Simulation summary

Task: estimate the DFT-PBEsol result for Li4CuNF2 [Immm].
Answer: mean atomic volume 12 Å³ per atom